Within HSE06, Ti3FeIr2 (P4/mmm) is found to have an average DOS within approximately ±0.4 eV of the Fermi level of 0.366 states/eV per atom.